DFT results

According to Boltzmann equation in the hybrid HSE06, Mg₄CuAg₃Sb₄ (Cc) (temperature: 300) has a mode-averaged phonon linewidth normalized by frequency at room temperature with the HSE06 hybrid functional of 5.0 % and a relative coherence contribution to the lattice thermal conductivity at room temperature (HSE06) of 35 %.

According to Boltzmann equation in the hybrid HSE06, Mg₄CrS₅ (Cc) (temperature: 300) has a mode-averaged phonon linewidth normalized by frequency at room temperature with the HSE06 hybrid functional of 1.9 %.

According to Boltzmann equation in the hybrid HSE06, VBO₄ (I4̄) (temperature: 300) has a mode-averaged phonon linewidth normalized by frequency at room temperature with the HSE06 hybrid functional of 17.1 %.

At the Boltzmann equation in the hybrid HSE06 level, SrRu₂O₆ (P3̄1m) shows a mode-averaged phonon linewidth normalized by frequency at room temperature with the HSE06 hybrid functional of 1.2 %.

According to Boltzmann equation in the hybrid HSE06, LiGa₂Al₄SnAs₇ (R3m) (temperature: 300) has a mode-averaged phonon linewidth normalized by frequency at room temperature with the HSE06 hybrid functional of 0.7 % and a proportion of lattice thermal conductivity due to interband phonon tunnelling at room temperature (Boltzmann transport, HSE06) of 0.75 %.

According to Boltzmann equation in the hybrid HSE06, CuAlF5 (C2/c) (temperature: 300) has a mode-averaged phonon linewidth normalized by frequency at room temperature with the HSE06 hybrid functional of 3.5 % and a proportion of lattice thermal conductivity due to interband phonon tunnelling at room temperature (Boltzmann transport, HSE06) of 18.01 %.

At the Boltzmann equation in the hybrid HSE06 level, Cu₃Sn₂Si₃P₆ (I4̄3m) (temperature: 300) shows a mode-averaged phonon linewidth normalized by frequency at room temperature with the HSE06 hybrid functional of 2.3 %.

At the Boltzmann equation in the hybrid HSE06 level, GaCrVO₄F (C2/m) (temperature: 300) shows a mode-averaged phonon linewidth normalized by frequency at room temperature with the HSE06 hybrid functional of 0.7 % and a proportion of lattice thermal conductivity due to interband phonon tunnelling at room temperature (Boltzmann transport, HSE06) of 1.17 %.

According to Boltzmann equation in the hybrid HSE06, RbCu3Sc2Te5 (Cmcm) (temperature: 300) has a mode-averaged phonon linewidth normalized by frequency at room temperature with the HSE06 hybrid functional of 9.8 %.

At the Boltzmann equation in the hybrid HSE06 level, copper(II) oxide (CuO) (P3₂21) (temperature: 300) shows a mode-averaged phonon linewidth normalized by frequency at room temperature with the HSE06 hybrid functional of 1.3 % and a proportion of lattice thermal conductivity due to interband phonon tunnelling at room temperature (Boltzmann transport, HSE06) of 1.30 %.

At the Boltzmann equation in the hybrid HSE06 level, Sn₁₇Ge₂ (P1) (temperature: 300) shows a mode-averaged phonon linewidth normalized by frequency at room temperature with the HSE06 hybrid functional of 2.3 % and a relative coherence contribution to the lattice thermal conductivity at room temperature (HSE06) of 15 %.

According to Boltzmann equation in the hybrid HSE06, NiGeO₃ (P2₁/c) (temperature: 300) has a mode-averaged phonon linewidth normalized by frequency at room temperature with the HSE06 hybrid functional of 1.5 % and a relative coherence contribution to the lattice thermal conductivity at room temperature (HSE06) of 8.00 %.